First-principles data

* amorphous Ga-Zn oxide (Ga:Zn = 1:5), O vacancy (charge +1; the missing O was bonded to 4 Zn; nearest metals Zn at 1.8 Å, Zn at 2.1 Å, Zn at 2.3 Å, Zn at 2.5 Å and Zn at 3.4 Å): r2SCAN meta-GGA (remark: not checked against measurements; a learned potential made the glass; this form is never the stable one in HSE06) standard deviation of the complete electron paramagnetic resonance line shape from hyperfine coupling to indium, gallium and hydrogen nuclei 1.8 mT, RMS field spread σB of the whole In, Ga and H EPR hyperfine pattern about its center of gravity (largest single-nucleus contribution excluded) 0.7 mT, unpaired-spin participation ratio relative to the cell size (about 150 atoms) 0.084
* amorphous mixed oxide of indium, gallium and zinc in the atomic proportions 1:2:1, O vacancy (charge +1; the missing O was bonded to 1 In, 2 Ga and 1 Zn; nearest metals Ga at 1.9 Å, Zn at 2.0 Å, In at 2.3 Å, Ga at 2.5 Å and Ga at 3.1 Å): r2SCAN meta-GGA (remark: not checked against measurements; a learned potential made the glass; this form is never the stable one in HSE06) standard deviation of the complete electron paramagnetic resonance line shape from hyperfine coupling to indium, gallium and hydrogen nuclei 59.4 mT, RMS field spread σB of the whole In, Ga and H EPR hyperfine pattern about its center of gravity (largest single-nucleus contribution excluded) 34.1 mT, unpaired-spin participation ratio relative to the cell size (about 170 atoms) 0.067